| Crystal | Space group | Theory | Remark | Highest zone-center phonon frequency [cm-1] |
|---|---|---|---|---|
| WY6O12 | R-3 | DFT-r2SCAN | without LO-TO splitting | 796 |